* monoclinic Ag<sub>2</sub>AlBa<sub>8</sub> (Cm): r2SCAN nearest-neighbour Ba–Ag distance 3.36 Å, nearest-neighbour Ba–Al distance 3.45 Å